DFT results

monoclinic ZrO2 (P21/c, no. 14), C substituting for O (C_{O}), O site surrounded by 3 Zr atoms averaging 2.09 Å away, m_tot(q = +4) = 0 μB, m_tot(q = +3) = 1 μB
functional: HSE06 + one-dimensional multiphonon theory
remark: it has rearranged away from the named sites; from an extrapolated curve; other routes probably dominate; such values missed their lab check badly, and real capture can be far faster
direct multiphonon capture cross-section at 300 K (electron capture at charge +4): 5.8e-18 cm²
direct multiphonon capture cross-section at 150 K (electron capture at charge +4): 2.4e-18 cm²
direct multiphonon capture cross-section at 450 K (electron capture at charge +4): 2.2e-17 cm²
direct multiphonon capture coefficient at 300 K (electron capture at charge +4): 3.8e-11 cm³/s
activation energy of the capture cross-section near 300 K (electron capture at charge +4): 0.07 eV

alpha-quartz SiO2 (P3221), Ge on Si's site next to interstitial Na, net spin 1 μB at charge 0 and 0 μB at charge -1, in a metastable form at charge -1
functional: r2SCAN + one-dimensional multiphonon theory with HSE06 coupling
remark: one charge is never the lowest (negative U); such values missed their lab check badly, and real capture can be far faster
direct multiphonon capture cross-section at 300 K (electron capture at charge 0): 4e-14 cm²